Calculated properties

LAK on r2SCAN geometries run on InGaZnO₄ in a low-density amorphous state at 5.53 g/cm³, H atom (neighbours Zn at 1.58 Å (which has 2 O), Zn at 1.88 Å (4 O); nearest O at 2.47 and 2.62 Å) at an O vacancy with one H 2.3 Å away (charge 0; as H on metal; the missing O was bonded to 1 Ga and 2 Zn; the metals nearest to the vacant site are Ga at 1.6 Å, Zn at 2.0 Å, Zn at 2.7 Å, Ga at 3.0 Å and Ga at 3.7 Å) (remark: not checked against measurements; a learned potential made the glass; the structure isn't a minimum in HSE06; it may ionize in a larger cell; this form is never the stable one in HSE06) finished: isotropic part of the ¹H hyperfine tensor = 210 MHz, smallest-magnitude principal value of the ¹H hyperfine tensor = 206 MHz, second-strongest principal hyperfine coupling to the hydrogen-1 nucleus = 209 MHz, A_max(¹H) (hyperfine principal value of largest magnitude) = 216 MHz
r²SCAN run on gallium zinc oxide (amorphous, 5 Ga per 1 Zn), H atom (neighbours Ga at 1.61 Å (which has 3 O), Ga at 2.03 Å (4 O); nearest O at 2.61 and 2.63 Å) at an O vacancy holding one H (charge 0; as H on metal; the missing O was bonded to 3 Ga; nearest metals Ga at 2.0 Å, Ga at 2.0 Å, Ga at 2.1 Å, Ga at 3.2 Å and Ga at 3.4 Å) (remark: not checked against measurements; a learned potential made the glass; it may ionize in a larger cell; this form is never the stable one in HSE06) finished: isotropic part of the ¹H hyperfine tensor = 25.8 MHz, smallest-magnitude principal value of the ¹H hyperfine tensor = 18.2 MHz, second-strongest principal hyperfine coupling to the hydrogen-1 nucleus = 19.0 MHz, A_max(¹H) (hyperfine principal value of largest magnitude) = 40.2 MHz